Computed values

At the optB88-vdW level, Ga substituting for B in SrIr2B2 (Fddd) (1 in 12) shows a density of states N(E) averaged over approximately EF ± 0.4 eV of 0.205 states/eV per atom.
According to BEEF-vdW, a tin-for-bismuth substitution (SnBi) (9-fold site) in Ba7Bi3O2 (I4/mmm, No. 139) (1 in 6) has a density of states N(E) averaged over approximately EF ± 0.4 eV of 0.370 states/eV per atom.
At the r2SCAN+SOC level, a lead-for-indium substitution (PbIn) (10-fold site) in NiIn5 (I4/mcm, No. 140) (1 in 20) (remark: doubtful) shows a density of states N(E) averaged over approximately EF ± 0.4 eV of 0.314 states/eV per atom.
According to HSE12s, PdPtCu2 (P4/mmm) (remark: doubtful: the average over energy may be far from the value at the Fermi level itself, and can even change the other way) has a density of states N(E) averaged over approximately EF ± 0.4 eV of 0.512 states/eV per atom.
According to HSEsol+SOC, YWO4 (Cmmm, No. 65) has a density of states N(E) averaged over approximately EF ± 0.4 eV of 0.330 states/eV per atom.
According to DFT-PBEsol, a zinc-for-copper substitution (ZnCu) in Ni3Cu (C2/m, No. 12) (1 in 9) has a density of states N(E) averaged over approximately EF ± 0.4 eV of 1.274 states/eV per atom, a spin polarization near EF of -53.91 % and a max. atomic spin moment ms of 0.662 Bohr magnetons.
According to DFT-PBEsol, a hafnium-for-niobium substitution (HfNb) in NbCo4Ni (F-43m, No. 216) (1 in 4) has a density of states N(E) averaged over approximately EF ± 0.4 eV of 1.446 states/eV per atom, a spin polarization near EF of -55.96 % and a max. atomic spin moment ms of 1.091 Bohr magnetons.
According to r2SCAN+SOC, a neutral yttrium self-interstitial (Y(i)) in YRhPt2 (P4/mmm, No. 123) (32-atom cell) (remark: doubtful: the cell, or its vacuum, may be too small for this result) has a density of states N(E) averaged over approximately EF ± 0.4 eV of 0.709 states/eV per atom.